Simulation summary

crystal	symmetry	system	theory	remark	log₁₀(N_vac/N_host) for a trapped F fraction of 0.5 at T = 100 °C	log₁₀(N_vac/N_host) for a trapped F fraction of 0.5 at T = 400 °C	log₁₀(N_vac/N_host) for a trapped F fraction of 0.5 at T = 800 °C
Ti2AlN	P63/mmc	F trapped at a vacancy of Al	r2SCAN+rVV10 on rescaled r2SCAN geometries	not checked against measurements	-28.2	-15.9	-10.1
Ta4N5	I4/m	F trapped at a vacancy of N, the lowest of the inequivalent N sites	r2SCAN+rVV10 on rescaled r2SCAN geometries	not checked against measurements; includes the vacancy's move to another kind of site	-40.5	-22.3	-14.0